{"formula": "low-density non-crystalline InGaZnO4 (mass density 5.24 g/cm³)", "case": "O atom (bonded to 2 In, 1 Ga and 1 Zn at 1.85 to 2.25 Å), defect-free, quenched sample 7", "xc": "r2SCAN with semicore states", "remark": "such values missed their lab check; a learned potential made the glass", "nuclear quadrupole coupling constant C_Q of ¹⁷O [MHz]": -1.99}